PET-OMAD-S (machine-learned potential) predicts that Cd2HgS3 (P3m1) has a Hill shear modulus of 16.07 GPa, an E_Hill of 44.25 GPa, a C11 of 87.05 GPa, a C12 of 48.90 GPa, a C13 of 43.48 GPa and a C33 of 91.84 GPa.
PET-OMat-S (machine-learned potential) predicts that Cu2GeSb2SiZr2 (P-4m2) has a Hill shear modulus of 40.57 GPa, an E_Hill of 107.6 GPa, a C11 of 153.1 GPa, a C12 of 88.57 GPa, a C13 of 81.55 GPa and a C33 of 125.5 GPa.
r²SCAN predicts that Lu4P3Bi (Pm-3m) has a Hill shear modulus of 58.61 GPa, an E_Hill of 141.6 GPa, a C11 of 194.7 GPa, a C12 of 23.72 GPa, a C44 of 45.34 GPa and a Poisson's ratio from the Hill-averaged bulk and shear moduli of 0.208.
MACE-MPA-0 (machine-learned potential) predicts that VGa4 (Im-3m) has a Hill shear modulus of 43.19 GPa, an E_Hill of 108.0 GPa, a C11 of 104.0 GPa, a C12 of 55.97 GPa, a C44 of 63.91 GPa and a Γ-point frequency of the computational cell's topmost phonon branch of 275.1 cm⁻¹.